With binary-encounter-Bethe (BEB) theory on G0W0 levels//ωB97X-D3(BJ), we obtain for gaseous CClI (name: chloroiodomethylene) (remark: not checked against measurements) an electron-impact ionization rate coefficient (Maxwellian electrons, kT = 2 eV) of 4.3e-16 m³/s, an electron-impact ionization rate coefficient (Maxwellian electrons, kT = 3 eV) of 3.2e-15 m³/s, an electron-impact ionization rate coefficient (Maxwellian electrons, kT = 5 eV) of 1.9e-14 m³/s and an electron-impact ionization rate coefficient (Maxwellian electrons, kT = 10 eV) of 8.7e-14 m³/s.
Calculations on the second transition state in the aqueous cleavage of the Si-N bond of Si(NH2)3-NH2 (a cluster model of silicon nitride) by HF2⁻ (4 further explicit waters, etchant at 1 mol/L, associative path; at this point: Si-N breaks) with ωB97M-V/SMD//B3LYP-D4 yield a Si-N Wiberg bond order (bond to the leaving group) of 0.17, an intrinsic atomic orbital charge on the central Si of 1.81 e and an intrinsic atomic orbital charge on the leaving N of -0.82 e.
Calculations on a pair made of a Fe substitutional on Ga and a Li substitutional on Ga (Fe_Ga–Li_Ga) in beta-gallium oxide (C2/m) (charge +1, spin 3, on the Ga site with 4 O at a mean 1.84 Å and the Ga site with 6 O at a mean 2.00 Å, about C1 symmetry, nucleus: Ga with 4 O at 1.82 to 1.90 Å, 5.42 Å from the atom with the most spin) with HSE06 (remark: the sign means little, as η is near 1) yield a quadrupole coupling eQVzz/h of ⁶⁹Ga of 24.3 MHz and a field-gradient asymmetry η of 0.97.
Calculations on an Ir atom inserted into amorphous La2Hf2O7 (in charge state -1, EF = (E_VBM + E_CBM)/2, averaged over the most favourable site per cell) with r²SCAN (remark: not checked against measurements; a learned potential made the glass) yield a solution energy (against bulk Ir) of 3.23 eV and a solution energy (against a free Ir atom) of -3.87 eV.
Calculations on an In atom (bonded to 5 O; 3.77 Å from the defect) at interstitial H (charge +1; as a hydroxyl; nearest metals In at 2.6 Å, Ga at 2.7 Å, In at 2.7 Å, In at 3.3 Å and In at 3.4 Å) in In-Ga-Zn oxide (amorphous, 10:1:1 metal atomic ratio) with r²SCAN (remark: such values missed their lab check, which had only other elements; a learned potential made the glass; includes a lasting rearrangement of the glass) yield a quadrupole coupling C_Q of ¹¹⁵In of 217 MHz and a field-gradient asymmetry η of 0.47.
Calculations on an ordered monolayer of the silanetriol C12H25F3O3Si (O-H* + R-Si(OH)3 → O-Si(OH)2R* + H2O, R = 12,12,12-trifluorododecyl) on 4H-SiC(0001) slab whose top Si atoms each carry one OH (coverage 4.88 molecules nm⁻², 2 per surface cell) with rev-vdW-DF2 (remark: this kind of calculation missed its lab check; on the hexagonally stacked one of this polytype's two terraces; such tilts were far too large; the silanes aren't cross-linked) yield a mean tilt of the tails from the surface normal of 26.5 degrees.
With ωB97M-V//r²SCAN+rVV10, we obtain for the ligand transfer F* + Si(CH3)3(NMe2) → NMe2* + SiF(CH3)3, which hands NMe2 to a top Sc atom (originally bonded to 5 F) on ScF3(100) at its fivefold site (1.62 nm² cell) (remark: not checked against measurements) an adsorption energy before reaction (negative if bound) of -1.80 eV, a reaction energy (from the separated reactants to the adsorbed products, before desorption) of -0.44 eV and a reaction energy (from the separated reactants to the separated products, in the surface's lowest form found) of -0.01 eV.
With GGA-PBEsol, we obtain for cerium-alloyed rutile TiO2 containing 1 Ce in place of Ti per 16 formula units (stress-free cell, SG Cm) (remark: not checked against measurements; the rutile cell can't hold a distortion that may lower it; its symmetry isn't settled) a lowest zone-center optical phonon (48-atom cell, no LO-TO splitting) of 9 cm-1 and a highest zone-center optical phonon (48-atom cell, no LO-TO splitting) of 797 cm-1.
Calculations on the reaction CH3OH* → CH3O* + H* on Ir(111) precovered with 2.9 CH2CHCH2 per nm² (1.03 nm² cell) with r²SCAN+rVV10//rev-vdW-DF2 (remark: the same calculation in rev-vdW-DF2 missed its lab check on clean surfaces' barriers; any barrier to entering the layer is left out) yield an energy of the transition state relative to the gas-phase reactant of -0.12 eV.
With r²SCAN+rVV10, we obtain for hexafluoroacetylacetone (enol) adsorbed on fluorinated rutile SnO2(110), with 4.7 terminal F and 4.7 bridging F per nm² (coverage 0.78 × 10¹⁴ cm⁻², molecular state) (remark: not checked against measurements; the gap nearly closes, so it's sensitive to the cell and method; depends on the slab's thickness) an adsorption energy (negative if bound) of -0.70 eV.
Calculations on the reaction Si-CH3 + CH3OH → Si-OCH3 + CH4 of one molecule with one Si-CH3 bond in p-OSG (SiCOH) with 2 CH3 per 3 Si (cell composition Si27C18O45H54) (lowest value found among bonds of this type) with r²SCAN on r²SCAN+rVV10 geometries (remark: barely checked against measurements; the glass is a bond-switching model; probably about 0.2 eV too low, to judge by coupled cluster on molecules) yield a transition-state energy (relative to the free gas and the empty glass) of 1.72 eV.
Calculations on a free-standing (110) film of 10 cation layers cut from zinc blende (F-43m) GaN (indexed on a 4.5 × 4.5 × 4.5 Å cell, 2×2 cell, with 3 H2O taken up on each face per 57 Å² cell) with r²SCAN+rVV10 (remark: not checked against measurements) yield a spacing between cation layers 1 and 2 (counted from the surface, mean of both faces) of 1.668 Å, a spacing between cation layers 2 and 3 (counted from the surface, mean of both faces) of 1.555 Å, a spacing between cation layers 3 and 4 (counted from the surface, mean of both faces) of 1.606 Å, a spacing between cation layers 4 and 5 (counted from the surface, mean of both faces) of 1.580 Å and a spacing between cation layers 5 and 6 (counted from the surface, mean of both faces) of 1.597 Å.
With HSE06 ΔSCF, we obtain for an O atom (bonded to 2 Zr at 2.02 to 2.06 Å and 1 Hf at 2.20 Å; 2.0 Å from the defect's centre; 3.5 Å into the amorphous Hf0.5Zr0.5O2 from the interface) at an O vacancy (charge 0; 2.7 Å into the amorphous Hf0.5Zr0.5O2 from the interface) in a stack of amorphous SiO2 with an amorphous Hf0.5Zr0.5O2 overlayer (remark: atoms' shifts narrowly missed their lab check; one small model of the interface) a core-level O 1s binding-energy shift (relative to the mean line inside the amorphous Hf0.5Zr0.5O2 without the defect) of 0.16 eV.
With binary-encounter-Bethe (BEB) theory on G0W0 levels//ωB97X-D3(BJ), we obtain for gaseous PtI2 (name: platinum diiodide) (remark: not checked against measurements) a total electron-impact ionization cross section at 10 eV of 0.140 Å², a total electron-impact ionization cross section at 12 eV of 1.91 Å², a total electron-impact ionization cross section at 15 eV of 5.22 Å², a total electron-impact ionization cross section at 20 eV of 9.55 Å², a total electron-impact ionization cross section at 30 eV of 14.5 Å² and a total electron-impact ionization cross section at 50 eV of 17.5 Å².
With r²SCAN+rVV10, we obtain for a C atom (in CH3; bonded to 3 H, and to 2 Cu of the surface) of the adsorbed product of the step AlMe3 → AlMe2* + Me* on adsorbate-free Cu(110) (surface concentration Γ = 0.93 nm⁻²) (remark: the product may have lower forms) a shortest bond length C-H of 1.09 Å, a longest bond length C-H of 1.12 Å, a shortest bond length C-Cu (to the surface) of 2.05 Å, a longest bond length C-Cu (to the surface) of 2.14 Å and a height above the adsorbate-free surface's top heavy atom of 1.8 Å.
With transition-state theory on RPBE with r²SCAN+rVV10's prefactor, we obtain for an isolated Ti adatom on Pt(111) under 1.5% biaxial compressive strain (remark: not checked against measurements) a rate per path of hopping in the easiest direction (25 °C) of 1.2e+09 s⁻¹, a rate per path of hopping in the easiest direction (100 °C) of 6e+09 s⁻¹, a rate per path of hopping in the easiest direction (250 °C) of 3.9e+10 s⁻¹ and a rate per path of hopping in the easiest direction (400 °C) of 1.1e+11 s⁻¹.
With transition-state theory on r²SCAN+rVV10 with PBEsol's prefactor, we obtain for a single Cl adatom on Pd(111) (remark: this method missed its lab check on barriers; the slab's magnetism may be an artefact) a rate per path of hopping in the easiest direction (25 °C) of 2.9e+09 s⁻¹, a rate per path of hopping in the easiest direction (100 °C) of 1.2e+10 s⁻¹, a rate per path of hopping in the easiest direction (250 °C) of 6.1e+10 s⁻¹ and a rate per path of hopping in the easiest direction (400 °C) of 1.5e+11 s⁻¹.
Calculations on an In atom (with a share of the trapped electrons; neighbours O at 2.06, 2.09 and 2.31 Å; nearest metal Zn at 2.56 Å; 3.11 Å from the defect) at interstitial H (charge -1; as a hydroxyl; nearest metals Zn at 2.5 Å, Zn at 2.7 Å, In at 2.8 Å, Zn at 2.8 Å and In at 3.1 Å) in amorphous indium zinc oxide with an atomic In:Zn ratio of 1:2 with r²SCAN (remark: such values missed their lab check, which had only other elements; a learned potential made the glass; it may ionize in a larger cell; metals trap two of the electrons, and in HSE06 such forms are almost never as stable as charge +1; includes a lasting rearrangement of the glass) yield a quadrupole coupling C_Q of ¹¹⁵In of -408 MHz and a field-gradient asymmetry η of 0.70.
Calculations on a Ga atom (in C4H10GaO3; bonded to 2 C, and to O of the surface) of the adsorbed product of the step O-GaEt2* + O3 → O-GaEt(CH2CH2-OOOH)* (earlier: GaEt3 binds at O-H and loses Et as C2H6) on α-cristobalite SiO2 (101) with silanol number αOH = 4.9 nm⁻² (single silanols) (surface concentration Γ = 0.61 nm⁻²) with PBEsol ΔSCF on r²SCAN+rVV10 geometries (remark: its lab check passed, but had no case like this; its calibration, in a metal, may not carry over; the product may have lower forms) yield a core-level Ga 2p3/2 binding energy (from the vacuum level of the adsorbate-free surface, calibrated to one measured line) of 1122.71 eV.
With PBEsol ΔSCF on r²SCAN+rVV10 geometries, we obtain for a C atom (in CH3; bonded to 3 H, and to In of the surface) of the adsorbed product of the step AlMe3 → AlMe2* + Me* on bare InP(110) (coverage 0.68 per nm²) (remark: not checked against measurements; the product may have lower forms) a core-level C 1s binding-energy shift (relative to C bonded to 3 H and Al in gaseous AlMe3) of -1.59 eV.
With ωB97M-V//ωB97X-D3(BJ), we obtain for the vapor-phase conversion of ReF6 and TiCl4 into ReClF5 and TiCl3F by exchange of ligands a Eckart tunneling factor at the highest transition state (100 °C) of 1, a Eckart tunneling factor at the highest transition state (200 °C) of 1, a Eckart tunneling factor at the highest transition state (300 °C) of 1 and a Eckart tunneling factor at the highest transition state (400 °C) of 1.
With LAK on r²SCAN geometries, we obtain for an O atom (bonded to 3 In at 2.02 to 2.12 Å) (the lower in coupling of 2 such) in In2O3 in the amorphous state (defect-free, melt-quenched sample 6) (remark: such values missed their lab check; a learned potential made the glass) a quadrupole coupling C_Q of ¹⁷O of 4.82 MHz.
With harmonic transition-state theory on rev-vdW-DF2, we obtain for CH3OH* → CH3* + OH* on Hf/N-terminated HfN(100) (remark: this method missed its lab check on barriers) a log10 of the forward rate constant in s⁻¹ (200 °C) of 5.3, a log10 of the forward rate constant in s⁻¹ (300 °C) of 6.8, a log10 of the forward rate constant in s⁻¹ (400 °C) of 7.8, a log10 of the backward rate constant in s⁻¹ (300 °C, per site at unit coverages) of -13.7 and a log10 of the reaction probability per collision from the gas (300 °C) of -2.0.
With rev-vdW-DF2 with HSE06 band edges, we obtain for a Sn substitutional on Si (Sn_Si) in silicon carbodiimide nitride (Si2CN4) (Aea2) (chemical potentials referenced to the elemental phases) (remark: not converged with the cell's size; not checked against measurements) a formation energy with Fermi level in mid gap of 3.97 eV and a most stable charge with Fermi level in mid gap of 0.00 e.